Within HSE06, tetragonal (P42/nmc) HfO2 with Ti on 12.5% of the cation sites (stress-free, one quasi-random Hf28Ti4O64 cell) (remark: not checked against measurements; the tetragonal cell is distorted, and is tetragonal only on average) is found to have a theoretical band gap (counting any defect levels) of 5.0 eV.